Ga substituting for As near the pseudomorphic In$_{0.5}$Ga$_{0.5}$As/InP(001) interface (9.6 Å into In$_{0.5}$Ga$_{0.5}$As from interface 2, local environment 2 Ga + 2 In) was studied in HISS (remark: one site in one model; shallow levels aren't counted), where its preferred charge state in the p-type limit (Fermi level at the In$_{0.5}$Ga$_{0.5}$As VBM) equals 0.00 e and its stable charge state at the CBM of In$_{0.5}$Ga$_{0.5}$As equals -1 e.